First-principles data

| compound | space group | case | functional | remark | result |
|---|---|---|---|---|---|
| tetragonal NbV4Pt5 | No. 123 | (1 0 1)-oriented surface, 10.7 Å thick | DFT-HSE06 | doubtful: the cells may differ in a second way, such as a distortion that only some of them made, so their differences needn't come from the stated change | average DOS within approximately ±0.2 eV of the Fermi level 0.582 states/eV per atom |
| trigonal Pt3GeBi5 | No. 157 | (10-10)-oriented surface, 5.7 Å thick | DFT-r2SCAN | doubtful | average DOS within approximately ±0.2 eV of the Fermi level 0.614 states/eV per atom |
| RuIrPd | P3m1 | - | DFT-HSE06 | - | average DOS within approximately ±0.2 eV of the Fermi level 0.798 states/eV per atom |
| IrCo2Ga | F-43m | - | OFR2 | - | average DOS within approximately ±0.2 eV of the Fermi level 0.950 states/eV per atom; average Fermi velocity 2.264 10⁵ m/s; spin polarization ratio near the Fermi energy -64.14 %; maximum atom-resolved spin moment 1.784 μ_B |
| cubic CaZn | No. 221 | (1 1 0)-oriented surface, 10.2 Å thick | rev-vdW-DF2 | - | average DOS within approximately ±0.2 eV of the Fermi level 0.854 states/eV per atom |
| trigonal SrMgZn2Si2 | No. 164 | - | DFT-r2SCAN | - | average DOS within approximately ±0.2 eV of the Fermi level 0.123 states/eV per atom |
| tetragonal Ba2Fe2OSe2F2 | No. 139 | - | DFT-PBEsol | - | average DOS within approximately ±0.2 eV of the Fermi level 0.397 states/eV per atom; maximum atom-resolved spin moment 3.289 μ_B |
| PdAuAg4 | C2/m | (100) surface, 8.5 Å film | AM05 | - | average DOS within approximately ±0.2 eV of the Fermi level 0.298 states/eV per atom |
| tetragonal CaZr4Zn5 | No. 123 | (1 1 0)-oriented surface, 9.5 Å thick | r2SCAN+SOC | - | average DOS within approximately ±0.2 eV of the Fermi level 0.753 states/eV per atom |
| Mg3Ge2 | P43212 | (100) surface, 8.0 Å film | DFT (LDA) | - | average DOS within approximately ±0.2 eV of the Fermi level 0.230 states/eV per atom |
| Sc6Zr2Ag | P-62m | - | DFT-PBEsol | - | average DOS within approximately ±0.2 eV of the Fermi level 1.174 states/eV per atom; isotropic shear modulus μ (Hill approximation) 34.15 GPa; modulus of elasticity (Hill average) 88.44 GPa; C11 119.3 GPa; C12 53.68 GPa; C13 45.79 GPa |
| monoclinic InSbTe4 | No. 12 | (0 1 0)-oriented surface, 8.6 Å thick | DFT (LDA) | - | average DOS within approximately ±0.2 eV of the Fermi level 0.573 states/eV per atom |
| hexagonal NbCo2 | No. 194 | (10-10)-oriented surface, 12.2 Å thick | DFT-r2SCAN | - | average DOS within approximately ±0.2 eV of the Fermi level 0.951 states/eV per atom; spin polarization ratio near the Fermi energy -26.44 %; maximum atom-resolved spin moment 1.950 μ_B |
| cubic Ti6CSb2 | No. 225 | - | HISS | - | average DOS within approximately ±0.2 eV of the Fermi level 0.687 states/eV per atom |
| cubic TiTaNbIr | No. 216 | - | DFT-r2SCAN | - | average DOS within approximately ±0.2 eV of the Fermi level 0.754 states/eV per atom; average Fermi velocity 3.872 10⁵ m/s |
| ZrMoGe | Pnma | (001) surface, 8.3 Å film | vdW-DF2 | - | average DOS within approximately ±0.2 eV of the Fermi level 0.697 states/eV per atom |